Relaxed structures from a DFT study of interstitial H in amorphous Sn-Zn oxide (Sn:Zn = 1:2)

They can include metastable forms and reference structures, such as a clean host or a free molecule. Learned potentials proposed many of the starting structures, and made any amorphous part.

A periodic cell (HO88Sn22Zn44, charge -1), relaxed in r2SCAN:
155
Lattice="12.3566 0 0 0 12.3566 0 0 0 12.3566" pbc="T T T"
Zn 3.935 10.87 0.005
O 8.252 0.796 0.071
Zn 10.675 5.844 0.255
Zn 6.438 9.59 0.444
O 0.852 1.523 0.55
Zn 2.826 1.698 0.538
O 2.251 7.598 0.498
Zn 6.307 0.866 0.601
O 4.86 2.208 0.679
Zn 11.483 2.435 0.663
O 7.252 4.313 0.787
O 4.348 5.436 0.92
O 4.669 8.829 0.889
Zn 11.278 9.178 0.911
O 5.675 11.409 0.876
Sn 7.677 6.362 0.959
O 2.696 12.002 1.133
O 11.689 7.226 1.214
O 7.972 8.506 1.212
Sn 0.507 11.992 1.23
O 0.951 4.462 1.332
O 9.674 2.679 1.464
Zn 1.163 6.352 1.608
Zn 2.049 9.001 1.944
O 0.395 10.069 1.871
O 9.464 5.852 1.952
O 11.017 0.201 2.058
Sn 9.03 0.818 2.057
O 7.134 1.528 2.383
O 8.306 11.342 2.511
O 2.825 2.037 2.625
Zn 7.242 3.488 2.572
O 6.638 6.339 2.643
O 10.404 9.099 2.692
Zn 4.778 2.223 2.811
Zn 4.831 5.546 2.837
Zn 6.337 11.581 2.817
Zn 10.213 3.991 2.861
Sn 1.539 3.514 3.003
Zn 4.795 8.834 2.965
Sn 8.398 9.343 3.014
O 12.031 2.624 3.138
Sn 10.758 7.083 3.105
O 2.758 5.134 3.177
O 1.274 7.63 3.166
O 3.185 9.993 3.199
Sn 2.982 11.982 3.195
O 1.004 12.306 3.243
O 4.84 0.322 3.38
O 6.44 9.668 3.498
O 5.526 3.813 3.598
O 11.483 5.301 3.577
O 8.549 3.929 4.005
O 4.418 7.231 4.013
Zn 11.993 9.854 3.981
Sn 11.707 0.839 4.071
O 9.574 1.209 4.137
Zn 7.79 5.802 4.099
O 8.879 7.439 4.093
Sn 2.53 6.708 4.399
O 11.342 8.016 4.949
O 8.732 9.936 4.949
O 11.123 11.406 4.875
O 1.493 3.328 5.052
Zn 12.063 4.595 5.243
Zn 9.154 11.787 5.161
O 3.003 12.007 5.321
Zn 4.964 0.415 5.409
O 4.149 2.214 5.62
Sn 8.776 2.582 5.605
O 1.155 5.934 5.604
O 6.698 11.844 5.555
Sn 5.486 3.803 5.678
O 6.684 5.478 5.673
Zn 6.619 9.886 5.67
Zn 2.202 1.528 5.829
O 6.824 2.172 5.758
O 10.613 3.395 5.827
O 3.896 5.139 5.845
O 0.848 9.918 5.796
O 0.27 1 5.928
Sn 9.517 8.284 5.926
O 4.741 9.573 5.956
Zn 4.627 7.615 6.128
O 2.627 8.008 6.059
Sn 2.84 10.095 6.206
Zn 0.564 7.858 6.263
O 9 0.637 6.746
Sn 2.219 4.456 6.667
O 7.551 8.383 6.666
Zn 11.975 11.121 6.748
O 9.273 6.446 6.846
Zn 11.953 2.387 7.054
O 8.445 3.686 7.334
O 0.22 4.262 7.3
Zn 10.098 4.717 7.315
Sn 7.218 6.504 7.29
O 10.359 9.504 7.308
Sn 7.005 0.313 7.37
O 4.935 0.377 7.679
Zn 4.388 2.193 7.726
O 2.509 2.674 7.679
O 5.609 3.668 7.804
O 5.329 6.994 7.816
O 12.276 7.114 7.904
O 2.752 10.524 8.158
O 7.175 10.831 8.205
O 2.376 5.473 8.411
Zn 10.112 0.439 8.487
O 10.717 2.222 8.456
Zn 8.775 9.852 8.522
O 11.881 11.718 8.576
Zn 11.114 8.286 8.765
O 7.32 1.343 9.015
Sn 7.321 3.322 8.976
Sn 0.408 5.505 8.979
Zn 3.855 6.527 8.992
Zn 3.543 12.156 8.999
O 7.565 5.582 9.054
O 10.696 5.101 9.185
O 9.299 8.214 9.516
Zn 2.277 2.755 9.636
O 9.558 11.387 9.727
Zn 9.274 6.255 9.846
Zn 6.237 10.703 9.831
O 0.544 3.621 9.945
Zn 3.039 9.784 9.931
O 2.381 0.89 10.05
O 12.344 9.001 10.134
Sn 10.831 3.202 10.177
O 3.362 7.931 10.332
Sn 11.428 10.746 10.329
O 8.823 3.402 10.408
O 4.533 11.086 10.413
Zn 6.316 5.758 10.465
O 6.181 3.677 10.658
O 4.358 5.616 10.702
Zn 0.656 0.926 10.825
O 0.702 6.161 10.848
O 11.183 1.486 11.146
Zn 1.343 7.957 11.085
O 7.439 10.044 11.194
Zn 8.871 8.648 11.439
O 2.831 3.295 11.524
Zn 8.673 11.575 11.455
H 2.511 10.054 11.561
O 0.328 11.498 11.644
Zn 1.041 4.407 11.766
O 9.058 6.635 11.752
O 6.304 7.033 11.894
O 10.241 10.046 11.921
Sn 4.682 3.944 11.955
O 11.185 4.143 11.974
Sn 4.178 7.175 12.143
Zn 8.394 3.011 12.229

A periodic cell (HO88Sn22Zn44, charge -1), relaxed in HSE06:
155
Lattice="12.3566 0 0 0 12.3566 0 0 0 12.3566" pbc="T T T"
Zn 3.939 10.884 0.005
O 8.273 0.78 0.092
Zn 10.659 5.842 0.273
O 0.843 1.518 0.54
O 2.258 7.578 0.494
Zn 6.441 9.579 0.459
Zn 6.319 0.868 0.6
Zn 2.816 1.722 0.551
Zn 11.466 2.425 0.626
O 4.871 2.219 0.666
O 7.286 4.316 0.796
O 4.356 5.42 0.911
O 4.675 8.806 0.885
Zn 11.275 9.19 0.936
O 5.684 11.408 0.878
Sn 7.676 6.357 0.975
O 2.693 12.01 1.143
O 11.671 7.229 1.233
O 7.972 8.498 1.241
Sn 0.517 12.004 1.229
O 0.934 4.465 1.331
O 9.683 2.67 1.477
Zn 1.147 6.358 1.613
Zn 2.032 9.001 1.921
O 0.396 10.095 1.864
O 9.457 5.86 1.969
O 11.029 0.221 2.06
Sn 9.036 0.819 2.068
O 7.144 1.512 2.388
O 8.325 11.344 2.519
O 2.813 2.089 2.596
Zn 7.24 3.478 2.576
O 6.637 6.32 2.647
O 10.4 9.097 2.712
Zn 4.756 2.224 2.809
Zn 4.823 5.534 2.839
Zn 6.344 11.595 2.813
Zn 10.21 3.989 2.883
Sn 1.529 3.533 2.999
Zn 4.806 8.824 2.964
Sn 8.4 9.352 3.024
Sn 10.74 7.087 3.112
O 12.037 2.639 3.172
O 2.728 5.155 3.171
O 1.263 7.647 3.164
O 3.189 9.979 3.17
Sn 2.98 11.946 3.193
O 1.024 12.342 3.231
O 4.815 0.319 3.371
O 6.447 9.678 3.491
O 5.523 3.804 3.602
O 11.47 5.32 3.59
Sn 11.713 0.848 4.048
O 8.545 3.918 4.016
O 4.398 7.221 4.007
Zn 11.964 9.838 4.026
O 9.588 1.213 4.144
Zn 7.788 5.801 4.109
O 8.876 7.446 4.097
Sn 2.511 6.728 4.381
O 8.74 9.936 4.949
O 11.149 11.433 4.87
O 1.503 3.335 5.043
O 11.326 8.017 4.957
Zn 12.07 4.595 5.241
Zn 9.19 11.781 5.183
O 3 11.985 5.309
Zn 4.956 0.407 5.406
O 4.161 2.209 5.609
Sn 8.775 2.575 5.611
O 1.172 5.935 5.596
O 6.682 11.842 5.576
Sn 5.496 3.795 5.675
O 6.687 5.462 5.685
Zn 6.608 9.886 5.664
Zn 2.217 1.546 5.812
O 6.83 2.177 5.753
O 10.601 3.401 5.833
O 3.908 5.114 5.843
O 0.866 9.946 5.814
O 0.275 0.991 5.93
Sn 9.493 8.277 5.93
O 4.728 9.556 5.942
O 2.612 8.016 6.037
Zn 4.611 7.596 6.12
Sn 2.849 10.086 6.211
Zn 0.557 7.86 6.269
O 7.523 8.36 6.635
Sn 2.227 4.464 6.655
Zn 12.129 11.301 6.718
O 8.987 0.636 6.752
O 9.243 6.445 6.84
Zn 11.95 2.406 7.046
O 8.443 3.659 7.343
O 0.234 4.268 7.285
Zn 10.068 4.72 7.317
Sn 7.201 6.5 7.288
O 10.308 9.461 7.318
Sn 7.001 0.304 7.377
O 4.938 0.382 7.681
Zn 4.397 2.198 7.708
O 2.523 2.692 7.661
O 5.623 3.663 7.796
O 5.32 6.984 7.809
O 12.274 7.103 7.905
O 2.766 10.518 8.15
O 7.183 10.84 8.225
O 2.366 5.477 8.394
Zn 10.115 0.436 8.501
O 10.73 2.215 8.458
Zn 8.78 9.849 8.539
O 11.885 11.721 8.584
Zn 11.11 8.287 8.752
O 7.299 1.349 9.004
Sn 7.315 3.319 8.974
Sn 0.405 5.498 8.963
O 7.553 5.582 9.043
Zn 3.853 6.511 9
Zn 3.547 12.155 8.999
O 10.695 5.099 9.176
O 9.299 8.199 9.533
Zn 2.261 2.762 9.618
O 9.582 11.377 9.745
O 0.533 3.626 9.932
Zn 9.263 6.246 9.851
Zn 3.078 9.77 9.923
Zn 6.252 10.706 9.855
O 2.362 0.9 10.012
O 12.348 9.005 10.122
Sn 10.825 3.213 10.161
O 3.371 7.921 10.345
Sn 11.438 10.734 10.323
O 8.819 3.396 10.396
O 4.535 11.088 10.412
Zn 6.33 5.746 10.485
O 6.172 3.679 10.656
O 4.365 5.617 10.711
Zn 0.648 0.92 10.815
O 0.701 6.153 10.821
O 11.178 1.509 11.13
Zn 1.353 7.939 11.072
O 7.446 10.041 11.213
Zn 8.874 8.636 11.442
O 2.831 3.298 11.516
Zn 8.712 11.547 11.489
H 2.504 10.042 11.572
O 0.298 11.509 11.649
Zn 1.029 4.41 11.757
O 9.042 6.622 11.766
Sn 4.671 3.94 11.943
O 6.304 7.015 11.916
O 10.253 10.03 11.917
O 11.168 4.148 11.957
Sn 4.183 7.162 12.149
Zn 8.422 3.022 12.232

A periodic cell (HO88Sn22Zn44, charge -1), relaxed in r2SCAN:
155
Lattice="12.3566 0 0 0 12.3566 0 0 0 12.3566" pbc="T T T"
Zn 10.648 5.868 0.25
Zn 4.031 10.876 0.157
Zn 6.323 0.958 0.409
O 2.184 7.67 0.514
Zn 6.454 9.475 0.484
O 0.993 1.587 0.551
O 4.783 2.214 0.577
O 7.039 4.353 0.6
Zn 11.549 2.49 0.703
O 5.811 11.455 0.749
O 4.301 5.486 0.815
Sn 7.646 6.411 0.944
Zn 11.298 9.268 0.895
O 4.524 8.967 0.95
O 11.638 7.275 1.176
O 2.746 11.899 1.18
Sn 0.595 12.036 1.194
O 0.956 4.427 1.28
O 8.057 8.531 1.262
O 9.629 2.766 1.386
Zn 1.104 6.342 1.566
O 0.424 10.107 1.84
O 11.062 0.288 1.928
O 9.415 5.898 1.943
Sn 9.053 0.882 1.97
Zn 2.047 9.041 2.047
O 7.119 1.601 2.216
Zn 7.198 3.536 2.548
O 8.344 11.404 2.469
Zn 4.804 2.201 2.62
O 6.616 6.315 2.609
Zn 6.374 11.631 2.626
Zn 4.771 5.57 2.731
O 10.444 9.168 2.709
O 2.879 1.917 2.831
Zn 10.186 4.046 2.796
Sn 1.581 3.423 2.934
Sn 8.442 9.432 3.021
O 12.035 2.651 3.075
O 2.704 5.104 3.109
Sn 10.765 7.146 3.098
O 1.196 7.613 3.146
Zn 4.74 8.941 3.083
O 0.991 12.323 3.224
Sn 3.008 12.13 3.262
O 4.961 0.319 3.408
O 3.122 10.067 3.413
O 5.427 3.846 3.468
O 11.463 5.345 3.517
O 6.451 9.752 3.452
O 8.551 3.989 3.932
O 4.321 7.215 3.881
Sn 11.681 0.857 4.004
O 9.59 1.273 3.98
Zn 7.839 5.846 4.037
Zn 12.052 9.897 4.014
O 8.861 7.534 4.099
Sn 2.447 6.647 4.356
O 11.138 11.429 4.83
O 1.481 3.287 5.012
O 11.336 8.051 4.968
O 8.659 10.014 4.994
Zn 12.047 4.559 5.16
Zn 5.503 0.784 5.275
O 6.807 2.331 5.349
Zn 9.244 11.821 5.269
O 2.995 12.062 5.338
O 6.617 5.594 5.547
Sn 8.763 2.584 5.556
Sn 5.452 3.877 5.564
O 1.098 5.902 5.606
Zn 6.623 9.944 5.586
O 4.216 2.214 5.69
Zn 2.242 1.495 5.841
O 10.587 3.45 5.809
O 3.814 5.151 5.769
O 4.804 9.431 5.846
O 0.863 9.979 5.801
O 0.246 0.996 5.913
O 2.6 8.005 5.948
Sn 9.522 8.334 5.944
Zn 4.599 7.468 5.959
Sn 2.905 10.099 5.99
O 6.622 11.841 6.145
Zn 0.573 7.91 6.282
O 9.281 0.852 6.534
Sn 2.162 4.394 6.63
Zn 12.168 11.404 6.74
O 9.271 6.445 6.754
O 7.603 8.48 6.896
Zn 11.832 2.332 7.051
Sn 7.259 6.45 7.223
O 8.346 3.794 7.279
O 0.199 4.211 7.315
Zn 10.085 4.707 7.301
O 10.329 9.499 7.361
O 5.289 6.862 7.643
Zn 4.418 2.223 7.733
O 2.489 2.621 7.656
O 5.617 3.718 7.696
O 12.331 7.122 7.928
O 2.963 10.426 8.01
Sn 6.539 12.069 8.144
O 4.717 0.486 8.305
O 2.386 5.356 8.415
Zn 9.517 0.709 8.473
O 10.682 2.212 8.526
H 5.71 8.32 8.473
Zn 8.745 9.751 8.566
O 12.194 11.761 8.647
O 7.583 1.32 8.739
Zn 11.118 8.26 8.779
Sn 7.25 3.332 8.946
Sn 0.4 5.463 8.966
Zn 3.948 6.236 8.967
O 7.47 5.704 9.092
O 10.688 5.105 9.159
Zn 3.251 11.989 9.276
O 5.733 8.585 9.418
Zn 3.622 9.294 9.363
Zn 2.353 2.828 9.587
O 9.305 8.158 9.566
O 9.53 11.379 9.56
Zn 9.241 6.172 9.868
O 0.545 3.57 9.975
Zn 6.126 10.393 10.07
Sn 10.813 3.224 10.213
Zn 6.405 6.866 10.223
O 12.274 8.991 10.186
Sn 11.484 10.814 10.242
O 2.422 0.997 10.36
O 8.779 3.494 10.357
O 3.176 7.775 10.377
O 6.058 3.02 10.535
O 4.81 5.735 10.628
O 4.257 10.764 10.589
Zn 0.555 0.975 10.776
O 0.668 6.119 10.836
Zn 1.257 7.927 11.066
O 11.137 1.515 11.229
O 3.016 3.543 11.326
O 7.534 10.051 11.285
Zn 8.752 11.586 11.413
Zn 8.976 8.676 11.477
O 0.421 11.503 11.606
Zn 1.173 4.411 11.73
O 8.989 6.645 11.749
Sn 4.965 4.039 11.841
O 10.28 10.159 11.87
O 11.14 4.177 11.977
O 6.254 7.385 12.072
Zn 8.349 3.022 12.166
Sn 4.115 7.243 12.174
O 8.289 0.835 12.324
Zn 2.903 1.688 12.32

A periodic cell (HO88Sn22Zn44, charge -1), relaxed in HSE06:
155
Lattice="12.3566 0 0 0 12.3566 0 0 0 12.3566" pbc="T T T"
Zn 4.061 10.882 0.184
Zn 10.629 5.858 0.276
Zn 6.329 0.963 0.443
O 2.211 7.605 0.522
Zn 6.479 9.451 0.495
O 4.77 2.221 0.581
Zn 11.553 2.457 0.592
O 7.07 4.335 0.616
O 1.011 1.679 0.732
O 4.334 5.47 0.823
O 5.852 11.442 0.75
O 4.546 8.955 0.912
Zn 11.305 9.264 0.934
Sn 7.651 6.377 0.962
O 2.791 12.011 1.123
Sn 0.62 12.087 1.106
O 11.611 7.266 1.205
O 0.919 4.431 1.287
O 8.099 8.52 1.285
O 9.679 2.744 1.382
O 0.556 10.122 1.422
Zn 1.092 6.339 1.583
O 11.07 0.275 1.923
Sn 9.076 0.881 1.982
O 9.41 5.89 1.963
Zn 2.004 9.046 2.02
O 7.152 1.573 2.235
O 8.376 11.394 2.475
Zn 4.739 2.192 2.61
Zn 7.189 3.507 2.563
O 6.622 6.293 2.617
Zn 6.394 11.623 2.626
Zn 4.768 5.551 2.748
Zn 10.215 4.008 2.822
O 10.52 9.184 2.787
Sn 1.548 3.399 2.905
O 2.843 1.899 2.982
Sn 8.479 9.438 3.029
O 2.658 5.105 3.095
Sn 10.761 7.139 3.115
Zn 4.742 8.947 3.08
O 12.025 2.657 3.184
O 1.159 7.639 3.154
Sn 2.989 12.105 3.227
O 0.968 12.214 3.175
O 3.132 10.071 3.296
O 4.945 0.298 3.383
O 6.479 9.734 3.442
O 5.413 3.816 3.47
O 11.458 5.359 3.539
O 8.561 3.965 3.932
O 4.296 7.211 3.873
Sn 11.704 0.815 3.963
O 9.612 1.254 3.99
Zn 7.851 5.83 4.037
O 8.881 7.53 4.09
Sn 2.424 6.661 4.321
Zn 11.889 9.816 4.355
O 11.137 11.479 4.919
O 1.497 3.337 5.009
O 8.691 10.006 4.988
Zn 12.08 4.542 5.149
O 11.294 8.011 5.058
Zn 5.539 0.773 5.224
O 6.822 2.327 5.338
Zn 9.228 11.836 5.281
O 2.954 12.026 5.299
O 6.63 5.534 5.549
Sn 8.77 2.582 5.559
Sn 5.453 3.848 5.559
O 1.125 5.925 5.608
Zn 6.6 9.917 5.56
Zn 2.282 1.542 5.741
O 4.243 2.179 5.688
O 10.571 3.479 5.817
O 3.835 5.126 5.762
O 4.755 9.454 5.803
O 0.288 1.025 5.889
O 2.571 8.041 5.909
O 0.844 10.006 5.948
Zn 4.555 7.491 5.957
Sn 9.443 8.309 5.975
Sn 2.886 10.12 6.044
O 6.634 11.819 6.123
Zn 0.593 7.859 6.334
O 9.241 0.863 6.553
Sn 2.181 4.419 6.627
O 9.211 6.442 6.786
O 7.496 8.402 6.751
Zn 12.275 11.558 6.802
Zn 11.848 2.386 6.998
Sn 7.195 6.427 7.211
O 8.356 3.741 7.301
O 0.217 4.243 7.296
Zn 10.052 4.725 7.294
O 10.226 9.47 7.394
O 2.521 2.667 7.648
O 5.247 6.868 7.639
Zn 4.421 2.201 7.715
O 5.639 3.688 7.682
O 12.31 7.122 7.965
O 2.979 10.444 8.037
Sn 6.585 12.063 8.108
O 4.779 0.473 8.3
O 2.372 5.392 8.401
Zn 9.515 0.76 8.495
O 10.772 2.184 8.526
H 5.689 8.289 8.481
Zn 8.766 9.817 8.681
O 7.582 1.307 8.773
Zn 11.087 8.263 8.788
O 12.229 11.844 8.753
Sn 7.241 3.317 8.947
Sn 0.396 5.464 8.962
Zn 3.919 6.266 9.002
O 10.676 5.112 9.146
O 7.443 5.704 9.074
Zn 3.318 12.023 9.299
O 5.74 8.572 9.416
Zn 3.636 9.32 9.404
Zn 2.362 2.889 9.577
O 9.282 8.163 9.599
O 9.586 11.417 9.612
O 0.542 3.6 9.948
Zn 9.212 6.169 9.864
Zn 6.14 10.381 10.068
Sn 10.81 3.256 10.182
Zn 6.396 6.852 10.24
O 12.279 9.005 10.176
Zn 0.444 0.885 10.26
O 2.387 1.036 10.289
O 8.778 3.47 10.338
Sn 11.473 10.79 10.307
O 3.187 7.794 10.401
O 6.041 3.058 10.526
O 4.29 10.791 10.597
O 4.789 5.743 10.654
O 0.664 6.122 10.82
Zn 1.265 7.915 11.082
O 11.198 1.561 11.158
O 3.009 3.551 11.333
O 7.545 10.039 11.281
Zn 8.972 8.648 11.521
Zn 8.755 11.572 11.462
O 0.397 11.664 11.512
Zn 1.146 4.413 11.731
O 8.974 6.615 11.76
Sn 4.947 4.026 11.851
O 11.122 4.192 11.942
O 10.272 10.143 11.896
O 6.275 7.353 12.097
Zn 2.822 1.665 12.247
Zn 8.391 3.028 12.174
Sn 4.127 7.223 12.188
O 8.307 0.835 12.348

A periodic cell (O88Sn22Zn44), relaxed in r2SCAN:
154
Lattice="12.3566 0 0 0 12.3566 0 0 0 12.3566" pbc="T T T"
O 8.295 0.915 0.017
Zn 3.964 10.912 0.077
Zn 6.277 1.163 0.282
Zn 10.607 5.76 0.348
O 2.141 7.688 0.369
O 0.98 1.552 0.523
O 5.688 11.709 0.534
O 4.691 2.331 0.66
Zn 11.53 2.435 0.705
O 7.018 4.323 0.675
O 4.381 9.055 0.807
Zn 6.403 9.271 0.786
O 4.276 5.559 0.858
Zn 11.323 9.178 0.947
Sn 7.642 6.339 1.004
O 2.658 11.858 1.142
Sn 0.526 11.991 1.147
O 11.575 7.212 1.241
O 1.012 4.479 1.314
O 8.26 8.347 1.324
O 9.639 2.775 1.451
Zn 1.075 6.409 1.46
O 0.453 10.07 1.795
O 11.017 0.305 1.945
Zn 2.145 9.053 1.92
Sn 9.001 0.912 2.014
O 9.399 5.782 2.051
O 7.07 1.6 2.258
Zn 6.34 11.694 2.387
O 8.339 11.434 2.537
Zn 7.149 3.545 2.565
Zn 4.763 2.151 2.678
O 6.604 6.205 2.669
Zn 4.76 5.504 2.792
O 10.471 9.172 2.797
O 6.405 9.685 2.837
O 2.815 1.885 2.912
Zn 10.18 4.023 2.882
Sn 1.561 3.443 2.962
Sn 8.442 9.433 3.006
O 12.023 2.64 3.083
Sn 10.711 7.111 3.147
O 1.245 7.634 3.056
O 2.78 5.026 3.225
Sn 2.922 12.097 3.173
O 0.917 12.252 3.217
O 4.883 0.221 3.332
Zn 4.753 9.003 3.498
O 3.05 10.051 3.463
O 5.44 3.735 3.601
O 11.447 5.332 3.614
O 4.325 7.15 3.942
Sn 11.661 0.848 3.999
O 8.484 3.915 4.018
Zn 12.022 9.888 4.036
O 9.557 1.253 4.096
Zn 7.808 5.811 4.118
O 8.836 7.492 4.127
Sn 2.415 6.671 4.302
O 11.075 11.433 4.875
O 1.44 3.314 5.046
O 11.304 8.036 5.033
O 8.499 9.957 4.991
Zn 12.031 4.586 5.246
Zn 9.17 11.774 5.194
Zn 4.954 0.367 5.301
O 3.006 12.064 5.306
O 4.822 9.346 5.54
Sn 8.774 2.617 5.601
O 6.574 5.469 5.604
O 1.122 5.937 5.61
Sn 5.409 3.767 5.666
Zn 2.188 1.543 5.788
O 4.182 2.122 5.751
O 6.811 2.134 5.767
O 0.843 9.998 5.814
O 0.228 0.997 5.914
O 10.582 3.396 5.865
O 3.858 5.098 5.888
Zn 6.622 9.819 5.924
Sn 2.897 10.06 5.919
Zn 4.546 7.33 6.04
O 2.59 8.008 5.951
Sn 9.461 8.268 5.969
O 6.469 11.722 5.998
Zn 0.558 7.895 6.316
O 8.922 0.686 6.674
Sn 2.149 4.433 6.652
Zn 12.158 11.43 6.714
O 9.198 6.383 6.786
O 7.495 8.306 6.823
Zn 11.907 2.357 7.105
O 0.168 4.258 7.301
Sn 7.18 6.309 7.287
Sn 6.904 0.728 7.354
O 8.306 3.816 7.351
Zn 10.065 4.7 7.359
O 9.955 9.415 7.509
O 2.412 2.632 7.665
Zn 4.283 2.209 7.848
O 5.604 3.631 7.81
O 5.254 6.879 7.76
O 12.208 7.125 7.913
O 3.244 10.428 7.877
O 5.049 0.524 8.173
O 2.347 5.388 8.428
O 10.631 2.243 8.484
Zn 9.852 0.507 8.596
Zn 8.199 9.199 8.641
O 11.836 11.836 8.568
Zn 10.97 8.246 8.799
O 7.702 1.427 8.988
Sn 0.364 5.508 8.974
Zn 3.887 6.277 9.036
Sn 7.253 3.428 9.117
Zn 4.23 9.294 9.106
O 10.683 5.091 9.197
O 7.385 5.687 9.194
Zn 3.506 12.023 9.158
O 6.311 9.007 9.363
Zn 2.32 2.865 9.61
O 9.449 11.354 9.749
O 9.263 8.017 9.751
O 0.529 3.6 9.948
Zn 9.183 6.03 10.004
O 12.296 9.037 10.024
Sn 10.829 3.211 10.213
Zn 6.376 7.164 10.164
O 3.359 7.936 10.244
O 2.493 0.986 10.257
Sn 11.373 10.768 10.258
O 8.822 3.628 10.464
O 4.291 10.826 10.498
O 6.081 3.021 10.709
O 4.843 5.812 10.663
Zn 6.121 10.501 10.701
Zn 0.617 0.942 10.751
O 0.74 6.19 10.803
Zn 1.365 8.027 10.851
O 11.17 1.493 11.182
O 2.984 3.59 11.322
O 0.381 11.5 11.539
Zn 8.974 8.627 11.638
Zn 8.767 11.609 11.556
Zn 1.112 4.456 11.738
O 7.588 10.073 11.727
Sn 4.915 4.119 11.899
O 8.988 6.501 11.855
O 10.332 10.079 11.949
O 11.242 4.142 12
Sn 4.103 7.293 12.131
O 6.267 7.408 12.14
Zn 8.356 3.042 12.23
Zn 2.883 1.746 12.308
